r2SCAN predicts that orthorhombic ordered Mg0.25Zn0.75O in Pmn2_1 has a modulus of rigidity of 43.8 GPa, a Young's modulus E of 119 GPa, a ν of 0.36, a mass density of 5.00 g/cc, a bulk modulus of 143 GPa and a universal anisotropic index of 0.03.

r2SCAN predicts that tetragonal Y2Ir4CuGa3 in P-4m2 has a modulus of rigidity of 31.7 GPa, a Young's modulus E of 89.2 GPa, a ν of 0.41, a mass density of 11.5 g/cc, a bulk modulus of 156 GPa and a universal anisotropic index of 0.82.

r2SCAN gives Zr10Si3Sb3 in P-62m a modulus of rigidity of 50.6 GPa, a Young's modulus E of 133 GPa, a ν of 0.32, a mass density of 6.77 g/cc, a bulk modulus of 121 GPa and a universal anisotropic index of 0.59.

r2SCAN gives BaAg4Zn2 in I4/mmm a modulus of rigidity of 18.2 GPa, a Young's modulus E of 49.9 GPa, a ν of 0.37, a mass density of 8.18 g/cc, a bulk modulus of 64.7 GPa and a universal anisotropic index of 1.1.